Calculated properties

| compound | symmetry | functional | result |
|---|---|---|---|
| Y3GeOS | P21/m | DFT-r2SCAN | energy of formation -2.17 eV/atom |
| Pd2Pt2Cu5 | P-1 | DFT-r2SCAN | electrons per atom (filled shells, Pd 4d) 9.4; band centre from the Fermi level (filled shells, Pd 4d) -2.80 eV; electrons per atom (filled shells, Pt 5d) 9.2; band centre from the Fermi level (filled shells, Pt 5d) -3.09 eV; electrons per atom (filled shells, Cu 3d) 9.8; band centre from the Fermi level (filled shells, Cu 3d) -2.40 eV |